According to LAK on r²SCAN geometries, GaN in the P63mc structure containing 6.1×10²⁰ silicon impurities per cubic centimeter on 1.39% of the nitrogen lattice positions (periodic neutral impurities, r2SCAN lattice of the undoped host, spin-orbit coupling neglected) (remark: not checked against measurements; the valence band edge is ill-defined) has a calculated mean energy of the second-lowest minority-spin impurity band in the gap (above the valence band edge) of 1.01 eV, a calculated bottom of the second-lowest minority-spin impurity band in the gap (above the valence band edge) of 0.93 eV, a calculated top of the second-lowest minority-spin impurity band in the gap (above the valence band edge) of 1.07 eV, a filling of the second-lowest minority-spin impurity band in the gap of 50 %, a share on Si of the second-lowest minority-spin impurity band in the gap of 23 % and a projection of the second-lowest minority-spin in-gap impurity band onto the atoms adjacent to Si of 28 %.
At the r²SCAN level, P63mc 4H-SiC with 6.25% N occupancy of the Si sublattice (3.0×10²¹ cm⁻³) (ordered array of neutral impurities on quasi-cubic (k) sites, 4 nearest-neighbor C, pure host's r2SCAN lattice, local symmetry C1h, spin-orbit coupling neglected) (remark: not checked against measurements; another form is close in energy, and other methods may prefer it; the valence band edge is ill-defined) shows a calculated mean energy of the second-lowest minority-spin impurity band in the gap (above the valence band edge) of 1.73 eV, a calculated bottom of the second-lowest minority-spin impurity band in the gap (above the valence band edge) of 1.33 eV, a calculated top of the second-lowest minority-spin impurity band in the gap (above the valence band edge) of 2.15 eV, a filling of the second-lowest minority-spin impurity band in the gap of 0.0 %, a share on N of the second-lowest minority-spin impurity band in the gap of 40 % and a projection of the second-lowest minority-spin in-gap impurity band onto the atoms adjacent to N of 29 %.
According to HSE06 on r²SCAN geometries, P63mc 4H-SiC with 2.08% In occupancy of the C sublattice (1.0×10²¹ cm⁻³) (neutral dopants periodically arranged on hexagonal sites (4 Si neighbors, symmetry 3m), undoped lattice constants from r2SCAN, SOC omitted) (remark: not checked against measurements; another form is close in energy, and other methods may prefer it) has a calculated mean energy of the second-lowest minority-spin impurity band in the gap (above the valence band edge) of 2.02 eV, a calculated bottom of the second-lowest minority-spin impurity band in the gap (above the valence band edge) of 1.92 eV, a calculated top of the second-lowest minority-spin impurity band in the gap (above the valence band edge) of 2.11 eV, a filling of the second-lowest minority-spin impurity band in the gap of 50 %, a share on In of the second-lowest minority-spin impurity band in the gap of 31 % and a projection of the second-lowest minority-spin in-gap impurity band onto the atoms adjacent to In of 26 %.
At the r²SCAN level, In-doped 3C-SiC (F-43m) with 3.12% of the C sites substituted (1.5×10²¹ cm⁻³) (periodic neutral impurities, r2SCAN lattice of the undoped host, spin-orbit coupling neglected) (remark: not checked against measurements) shows a calculated mean energy of the second-lowest minority-spin impurity band in the gap (above the valence band edge) of 1.90 eV, a calculated bottom of the second-lowest minority-spin impurity band in the gap (above the valence band edge) of 1.77 eV, a calculated top of the second-lowest minority-spin impurity band in the gap (above the valence band edge) of 2.13 eV, a filling of the second-lowest minority-spin impurity band in the gap of 51 %, a share on In of the second-lowest minority-spin impurity band in the gap of 31 % and a projection of the second-lowest minority-spin in-gap impurity band onto the atoms adjacent to In of 25 %.